{"formula": "trigonal ordered Al0.5Ga0.5N", "sg": "P3m1", "case": "superlattice with a 2 + 2 repeat", "xc": "DD-RSH-CAM", "calculated band gap [eV]": 4.85}
{"formula": "hexagonal Hf2N2Se", "sg": "P63/mmc", "xc": "WC", "calculated band gap [eV]": 0.56}
{"formula": "monoclinic Ba2Ga3Si3In2", "sg": "C2", "xc": "HSE06", "calculated band gap [eV]": 0.00}
{"formula": "cubic SrBa2SeO6", "sg": "Fm-3m", "case": "in the unit cell of Ba2CaSeO6", "xc": "HSE06", "calculated band gap [eV]": 5.33}
{"formula": "CdInSbTe", "sg": "R3m", "xc": "HSE06", "calculated band gap [eV]": 0.74}
{"formula": "BeZnSeTe", "sg": "Pmm2", "case": "+2.4% uniaxial strain along [001]", "xc": "r²SCAN", "calculated band gap [eV]": 1.85}
{"formula": "wurtzite AlN", "measured": "band gap 6.2 eV (wurtzite, 300 K, direct)", "xc": "TASK", "calculated band gap [eV]": 5.86}
{"formula": "tetragonal Pd2AuMg", "sg": "P4/mmm", "xc": "rSCAN", "calculated band gap [eV]": 0.00}